Simulation summary

[HSE06 on r²SCAN geometries] amorphous gallium zinc oxide with an atomic Ga:Zn ratio of 1:5, O atom (bonded to 2 Ga and 1 Zn; 2.82 Å from the defect) at an O vacancy holding one H (charge +1; as H on metal; the missing O was bonded to 1 Ga and 3 Zn; nearest metals Ga at 1.8 Å, Zn at 2.1 Å, Zn at 2.6 Å, Zn at 2.8 Å and Ga at 3.2 Å) (remark: such values missed their lab check; a learned potential made the glass): quadrupole coupling C_Q of ¹⁷O = 5.22 MHz
[RPBE//rev-vdW-DF2] CH3/IrSi(011) (b < a < c setting, Si-terminated) with 12.7 Si/nm² preadsorbed, 1.57 nm² surface supercell (remark: the same calculation in rev-vdW-DF2 missed its lab check on clean surfaces): adsorption energy (negative if bound) = -2.42 eV, change in adsorption energy from the clean surface (positive if weaker) = -0.12 eV
[r²SCAN-D4/SMD//B3LYP-D4] Si–Si bond rupture in aqueous medium with F⁻ as the etching species (silicon represented by the cluster Si(SiH3)(OH)2–SiH3), plus 4 explicit H2O, etchant conc. 1 M, proceeding associatively (remark: this method missed its lab check; the change with temperature is unreliable): log10 of the Eyring rate per bond in s⁻¹ (80 °C, 1 mol/L of etchant) = 5.6
[PBEsol on HSE06 geometries] monoclinic HfO2 (space group P21/c), Sc on Hf's site next to Ti on Hf's site, charge 0, spin 1/2, about C1 symmetry, nucleus: Sc with 7 O at 2.12 to 2.32 Å, part of the defect, 2.19 Å from the atom with the most spin (remark: transition-metal guests' couplings missed their lab check; a lower, rearranged state exists): isotropic ⁴⁵Sc hyperfine coupling a = -8.33 MHz, axial ⁴⁵Sc hyperfine coupling b (A∥ = a + 2b) = 0.25 MHz
[LAK on r²SCAN geometries] amorphous InGaZnO4, In atom (neighbours O at 2.05, 2.11, 2.15, 2.17, 2.31 and 2.59 Å; nearest metal Zn at 3.06 Å; 5.27 Å from the defect) at an O vacancy holding one H (charge 0; as H on metal; the missing O was bonded to 1 In, 1 Ga and 1 Zn; nearest metals Ga at 1.9 Å, Zn at 1.9 Å, In at 2.5 Å, Ga at 2.6 Å and In at 2.9 Å) (remark: a learned potential made the glass; it may ionize in a larger cell; this form is never the stable one in HSE06): net s spin on the atom (in its PAW sphere) = 0.004 electrons, net p spin on the atom (in its PAW sphere) = 0.002 electrons, net d spin on the atom (in its PAW sphere) = 0.000 electrons
[r2SCAN meta-GGA] monoclinic ZrO2 (space group P21/c), Be on Zr's site, net spin 1 μB at charge -1 and 0 μB at charge -2 (remark: it has rearranged away from the named sites; one charge is never the lowest (negative U); such barriers missed their lab check, and real ones can be far lower): classical capture barrier from the configuration-coordinate curves (electron capture at charge -1) = 1.00 eV
[HSE06 (relaxed in HSE06)] interstitial O in amorphous In-Ga-Zn oxide (In:Ga:Zn = 2:1:2), at a site where it rests at charge 0 as a peroxide ion, with O bonded to Ga at 1.93 Å, In at 2.32 Å, In at 2.50 Å, and O bonded to Ga at 1.99 Å, Zn at 2.05 Å, Fermi level at the conduction band minimum, against ½O2 (remark: a learned potential made the glass; not checked against measurements, and a related check on crystals missed; one site in one model; includes a lasting rearrangement of the glass): formation energy (charge -1) = 0.53 eV, formation energy (charge -2) = -0.69 eV
[r2SCAN meta-GGA] wurtzite gallium nitride (space group P6_3mc, no. 186), Zn–B defect pair (Zn_Ga–B_Ga), ground-state structure at each charge state q (remark: not checked against measurements): transition level above valence band (0/-1) = 0.13 eV, pressure coefficient of the transition level's height above the valence band (0/-1) = -39 meV/GPa, pressure coefficient of the transition level's depth below the conduction band (0/-1) = 75 meV/GPa
[r2SCAN meta-GGA] hexagonal lanthanum oxide (space group P-3m1, no. 164), vacancy–Al defect pair (V_La–Al_La), charge -3, C1 but nearly Cs symmetry, local vibrational mode: the 4th highest of 4, mainly a stretch of O-Al (remark: its lab check passed, but had no case like this): harmonic wavenumber = 605 cm-1, harmonic wavenumber (¹⁸O in place of ¹⁶O at an O 1.82 Å from the defect's Al) = 589 cm-1
[r²SCAN+rVV10] clean TiN(100) surface, Br atom (bonded to Ti of the surface) of adsorbed atomic Br, at a coverage of 0.86/nm²: bond length Br-Ti (to the surface) = 2.54 Å, height above the adsorbate-free surface's top heavy atom = 2.6 Å
[DD-PBE0 on HSE06 geometries] diamond cubic silicon (space group Fd-3m, no. 227), Cr–Ga defect pair (Cr_i–Ga_Si), charge 0, spin 5/2, about C3v symmetry, nucleus: Si with 4 Si at 2.35 to 2.42 Å and 1 Cr at 2.76 Å, 2.76 Å from the atom with the most spin, mean of 3 alike: net spin on the atom (in its Voronoi cell) = 0.063 electrons
[rev-vdW-DF2] Al(CH3)2Cl on Al3Ti(110) with Al termination and an Br precoverage of 8.6 per nm², 1.4 nm² surface supercell (remark: the surface itself rearranges; the layer rearranges into a lower form than its reference; may include a further rebuilding of the surface): longest Al-C bond length within the adsorbate = 1.96 Å, Al-Cl bond length within the adsorbate = 2.16 Å